{"formula": "BaInAl intermetallic", "sg": "Pnma", "xc": "r2SCAN", "shear modulus [GPa]": 28.6, "Young's modulus [GPa]": 67.9, "Poisson ratio": 0.19, "density [g/cm³]": 5.17, "hydrostatic bulk modulus [GPa]": 35.7, "universal anisotropy index": 0.56}
{"formula": "Mn2Pd8Al intermetallic", "sg": "C2/m", "xc": "r2SCAN", "shear modulus [GPa]": 53.1, "Young's modulus [GPa]": 144, "Poisson ratio": 0.35, "density [g/cm³]": 10.1, "hydrostatic bulk modulus [GPa]": 164, "universal anisotropy index": 1.5}
{"formula": "YCuOS", "sg": "P4/nmm", "xc": "r2SCAN", "shear modulus [GPa]": 42.6, "Young's modulus [GPa]": 112, "Poisson ratio": 0.31, "density [g/cm³]": 5.50, "hydrostatic bulk modulus [GPa]": 97.5, "universal anisotropy index": 0.89}
{"formula": "CaZnGa3 intermetallic", "sg": "I4mm", "xc": "r2SCAN", "shear modulus [GPa]": 41.4, "Young's modulus [GPa]": 102, "Poisson ratio": 0.23, "density [g/cm³]": 5.47, "hydrostatic bulk modulus [GPa]": 63.4, "universal anisotropy index": 0.11}